DFT-r2SCAN run on ordered CuTe0.5Se1.5(010) slab in Cc, film thickness 17.1 Å finished: mean distance to the nearest neighbour = 2.423 Å, distance between the film's outermost nuclei = 15.99 Å, shortest distance between two atoms = 2.343 Å
DFT-HSE06 run on Sn2ZnO3 in Pmn21, neutral O vacancy (next to 1 Sn and 2 Zn), 24-atom cell, from the pure elements (remark: doubtful: it includes the strain energy of another functional's geometry) finished: formation energy = 3.79 eV
DFT-PBEsol run on tetra-auricupride (CuAu), lithium at the gold position, 1 out of 16 finished: substitution energy = -0.42 eV
DFT-r2SCAN run on ScMgS2(11-20) slab in R-3m, film thickness 5.4 Å finished: work function = 2.91 eV
PBE0 run on FeKFr2F6 in Fm-3m, silver at the potassium position, 1 out of 4 finished: calculated widest gap near the Fermi level = 4.883 eV, calculated gap between filled and empty levels = 4.883 eV, net spin moment of the cell = 20 μB, largest spin moment on one atom = 4.347 μB
DFT-PBEsol run on WGe2 in I4/mmm, Sb substituting for W, 1 in 9 finished: substitution energy = 3.69 eV
DFT-PBEsol run on SnLa6Sb in P4/mmm, neutral antimony vacancy, calculated in a cell of 32 atoms finished: density of states within about 0.4 eV of the Fermi level = 1.212 states/eV per atom
r2SCAN+SOC run on Ru4IrNiAl6 in P4mm finished: density of states within about 0.4 eV of the Fermi level = 0.506 states/eV per atom
SevenNet-l3i5+D3(BJ) (machine-learned potential) run on cadmium chloride (CdCl2) in R-3m, 2D sheet, 3 ML finished: cleavage energy = 0.20 J/m²
r2SCAN+rVV10 run on BeZn3Se4 in R3m, (11-20) surface, 5.8 Å film finished: ionization energy = 6.03 eV
DFT-HSE06 run on CaCs2Cl2I2(100) slab in I4/mmm, film thickness 10.8 Å finished: calculated smallest direct gap = 4.753 eV
r2SCAN+rVV10 run on Mo2TaZrS8 in P-6m2, neutral molybdenum antisite on the sulfur site (site 2 of 4), calculated in a cell of 36 atoms finished: mean outward shift of the defect site's first shell of neighbours = -0.205 Å, largest shift of a host atom = 0.396 Å